DD-r²SCAN gives C on O's site next to Ca on Ga's site in β-Ga2O3 in C2/m (in its lowest form at each charge) (remark: the pair may not be bound; the supercell may bias an open shell's anisotropy; not checked against measurements) a lowest principal value of the elastic dipole (positive if it expands the crystal) (charge -2, Fermi level at the valence band top) of 23.1 eV, a middle principal value of the elastic dipole (positive if it expands the crystal) (charge -2, Fermi level at the valence band top) of 27.3 eV and a highest principal value of the elastic dipole (positive if it expands the crystal) (charge -2, Fermi level at the valence band top) of 30.1 eV.
DD-r²SCAN predicts that calcium on the aluminum site adjacent to zinc on the aluminum site in wurtzite aluminum nitride in P6₃mc (ground-state configuration in each charge state) (remark: the spin is unsure; not checked against measurements) has a lowest principal value of the elastic dipole (positive if it expands the crystal) (charge +1, Fermi level at the valence band top) of 19.7 eV, a middle principal value of the elastic dipole (positive if it expands the crystal) (charge +1, Fermi level at the valence band top) of 21.2 eV and a highest principal value of the elastic dipole (positive if it expands the crystal) (charge +1, Fermi level at the valence band top) of 24.3 eV.
r2SCAN gives interstitial boron in fluorite calcium fluoride (lowest-energy structure on the migration pathway) (remark: a rival form or path lies close; the supercell may bias an open shell's anisotropy; not checked against measurements) a lowest principal value of the elastic dipole (positive if it expands the crystal) (charge -1, Fermi level at the valence band top) of 9.5 eV, a middle principal value of the elastic dipole (positive if it expands the crystal) (charge -1, Fermi level at the valence band top) of 14.3 eV and a highest principal value of the elastic dipole (positive if it expands the crystal) (charge -1, Fermi level at the valence band top) of 14.3 eV.
r2SCAN predicts that nitrogen on the oxygen site adjacent to an aluminum monovacancy in rhombohedral perovskite lanthanum aluminate (ground-state configuration in each charge state) (remark: rough, as the host's stress is far from linear; the supercell may bias an open shell's anisotropy; not checked against measurements) has a lowest principal value of the elastic dipole (positive if it expands the crystal) (charge +1, Fermi level at the valence band top) of 2.4 eV, a middle principal value of the elastic dipole (positive if it expands the crystal) (charge +1, Fermi level at the valence band top) of 4.3 eV and a highest principal value of the elastic dipole (positive if it expands the crystal) (charge +1, Fermi level at the valence band top) of 13.7 eV.
r2SCAN gives interstitial Cl in zinc-blende ZnS in F-43m (in the lowest form on its migration path) (remark: a rival form or path lies close; not checked against measurements) a lowest principal value of the elastic dipole (positive if it expands the crystal) (charge +1, Fermi level at the valence band top) of 10.4 eV, a middle principal value of the elastic dipole (positive if it expands the crystal) (charge +1, Fermi level at the valence band top) of 13.7 eV and a highest principal value of the elastic dipole (positive if it expands the crystal) (charge +1, Fermi level at the valence band top) of 20.3 eV.
DD-r²SCAN predicts that arsenic on the nitrogen site adjacent to phosphorus on the nitrogen site in wurtzite gallium nitride (ground-state configuration in each charge state) (remark: not checked against measurements) has a lowest principal value of the elastic dipole (positive if it expands the crystal) (charge +2, Fermi level at the valence band top) of 21.6 eV, a middle principal value of the elastic dipole (positive if it expands the crystal) (charge +2, Fermi level at the valence band top) of 44.4 eV and a highest principal value of the elastic dipole (positive if it expands the crystal) (charge +2, Fermi level at the valence band top) of 48.1 eV.
HSE06 gives Ba on Hf's site next to interstitial Cu in monoclinic HfO2 in P21/c (in its lowest form at each charge) (remark: the supercell may bias an open shell's anisotropy; not checked against measurements) a lowest principal value of the elastic dipole (positive if it expands the crystal) (charge 0) of 27.2 eV, a middle principal value of the elastic dipole (positive if it expands the crystal) (charge 0) of 30.2 eV and a highest principal value of the elastic dipole (positive if it expands the crystal) (charge 0) of 45.5 eV.
DD-r²SCAN gives interstitial Ti in rutile GeO2 in P42/mnm (in the lowest form on its migration path) (remark: not checked against measurements) a lowest principal value of the elastic dipole (positive if it expands the crystal) (charge +2, Fermi level at the valence band top) of 36.9 eV, a middle principal value of the elastic dipole (positive if it expands the crystal) (charge +2, Fermi level at the valence band top) of 49.2 eV and a highest principal value of the elastic dipole (positive if it expands the crystal) (charge +2, Fermi level at the valence band top) of 50.3 eV.
DD-r²SCAN gives interstitial nitrogen adjacent to interstitial nitrogen in 4H-silicon carbide (ground-state configuration in each charge state) (remark: not checked against measurements) a lowest principal value of the elastic dipole (positive if it expands the crystal) (charge -2, Fermi level at the valence band top) of 17.1 eV, a middle principal value of the elastic dipole (positive if it expands the crystal) (charge -2, Fermi level at the valence band top) of 20.2 eV and a highest principal value of the elastic dipole (positive if it expands the crystal) (charge -2, Fermi level at the valence band top) of 47.3 eV.
DD-r²SCAN predicts that phosphorus on the silicon site adjacent to a hafnium monovacancy in zircon-type hafnium silicate (ground-state configuration in each charge state) (remark: not checked against measurements) has a lowest principal value of the elastic dipole (positive if it expands the crystal) (charge -1, Fermi level at the valence band top) of -2.3 eV, a middle principal value of the elastic dipole (positive if it expands the crystal) (charge -1, Fermi level at the valence band top) of 6.3 eV and a highest principal value of the elastic dipole (positive if it expands the crystal) (charge -1, Fermi level at the valence band top) of 11.2 eV.
r2SCAN gives C on B's site next to Mg on B's site in BN in F-43m (in its lowest form at each charge) (remark: not checked against measurements) a lowest principal value of the elastic dipole (positive if it expands the crystal) (charge -2, Fermi level at the valence band top) of 23.0 eV, a middle principal value of the elastic dipole (positive if it expands the crystal) (charge -2, Fermi level at the valence band top) of 31.5 eV and a highest principal value of the elastic dipole (positive if it expands the crystal) (charge -2, Fermi level at the valence band top) of 49.2 eV.
r2SCAN gives Al on Y's site next to N on O's site in cubic Y2O3 in Ia-3 (in its lowest form at each charge) (remark: the supercell may bias an open shell's anisotropy; not checked against measurements) a lowest principal value of the elastic dipole (positive if it expands the crystal) (charge 0) of -12.1 eV, a middle principal value of the elastic dipole (positive if it expands the crystal) (charge 0) of -9.4 eV and a highest principal value of the elastic dipole (positive if it expands the crystal) (charge 0) of -7.2 eV.